Computed values

formula; symmetry; method; cell volume per atom [A^3/atom]
Ca3In2O6; I4/mmm; DFT-LDA; 14.1
KMg4Sb3; No. 166; vdW-DF-C09; 30.0